DFT results

cubic BN (F-43m) with Mg on 6.25% of the B sites (5.3×10²¹ cm⁻³), periodic array of neutral dopants, at the undoped r2SCAN lattice, no spin-orbit coupling / r²SCAN (remark: not checked against measurements) / valence-band shift ΔEv relative to the undoped crystal, aligned at the host cores 0.334 eV / spectral weight PKm(k) of the valence band edge state 74 % / Mg contribution to the valence band maximum 2.8 % / doping-induced conduction band edge shift (aligned at the host cores) 0.062 eV / conduction-band-edge spectral weight after doping 95 % / Mg share of the CB edge 4.6 %
a-ZrSiO4, one H2 molecule, lowest-energy solute site in one amorphous cell, centred 2.81 Å from the nearest atom of the solute-free host, minimum solute–host separation r(H–O) = 2.61 Å / rev-vdW-DF2 on r²SCAN+rVV10 geometries (remark: not checked against measurements; a learned potential made the glass) / solution energy (relative to the free gas, negative if bound) -0.12 eV
bare amorphous InGaZnO4, one impact of a neutral 35 eV Ar atom, incident along the normal, aimed at a point 0.1 Å from the middle of the widest gap between the top atoms, on a line that passes 1.13 Å from O 1.8 Å below the top and 1.83 Å from Zn 2.4 Å below the top, slab at 0 K, at the moment of the greatest force on the projectile / PBEsol on r²SCAN geometries (remark: not checked against measurements; one trajectory, not a mean; a learned potential made the glass) / potential energy V (zero for the slab at rest with the projectile far away) 17.89 eV
clean α-Al2O3(0001) surface, ordered monolayer of the carboxylic acid C5H10O2 (R-COOH → RCOO* + H*, R = butyl, H* on a surface anion), molecules packed at 3.41 per nm², 2 to a cell / optB88-vdW on rev-vdW-DF2 geometries (remark: this kind of calculation missed its lab check; such changes were mostly too negative) / work function change upon coating (vacuum level shift, no band bending) -0.70 eV
bare AlN(10-10), ordered monolayer of the phosphonic acid C11H23O3P (R-PO(OH)2 → RPO3H* + H*, R = undec-10-enyl, H* on a surface anion), 2.59 molecules per nm², 2 per cell / rev-vdW-DF2 (remark: this kind of calculation missed its lab check; such changes were mostly too negative; protons moved, so the layer isn't quite the equation's product) / work function change upon coating (vacuum level shift, no band bending) 0.94 eV
amorphous In-Ga oxide (In:Ga = 2:1), O atom (neighbours Ga at 1.84 Å (which has 4 O), In at 2.14 Å (5 O), In at 2.15 Å (6 O)), defect-free, quenched sample 6, 1 eV broadening, energy scale calibrated to ZnO's measured peak / LAK with a full core hole on r²SCAN geometries (remark: such values missed their lab check; a learned potential made the glass) / O K-edge absorption onset at a cross section of 0.25 Mb 531.72 eV / O K-edge absorption centroid position in the 528–548 eV window 538.46 eV / X-ray absorption peak energy Ep (O K edge, 1st of 4 peaks) 533.4 eV / O K-edge NEXAFS peak energy (2nd peak out of 4) 536.9 eV / O K-edge XANES peak position (peak 3 of 4) 540.9 eV / position of the 4th of 4 absorption peaks at the O K edge 544.4 eV
gallium vacancy near the interface of SiO2 with the two polar faces of GaN, in GaN, 3.9 Å from interface 2 (GaN (000-1), N face, against SiO2), 4 N neighbours / HSE (remark: one site in one model; the defect moves or rebonds away from this site; this method missed its lab check) / isotropic 14N hyperfine parameter at the most spin-polarized atom in charge state +2 53.2 MHz
clean (111) surface of platinum, C atom (in C9H15Pt; bonded to H, 2 C and Pt; one of 2 alike) of the adsorbed product of the step Pt(MeCp)Me3 → C9H15Pt* + H* (Pt(MeCp)Me3 dissociates at a C-H bond of the ring's methyl), surface coverage 0.94 nm⁻² / r²SCAN+rVV10 (remark: the program warned about the relaxation's electronic state; the product may have lower forms) / length of the C–H bond 1.08 Å / minimum C–C bond length 1.41 Å / longest C-C bond distance 1.46 Å / length of the C–Pt bond 2.31 Å / Δz above the uppermost heavy atom of the adsorbate-free surface 2.7 Å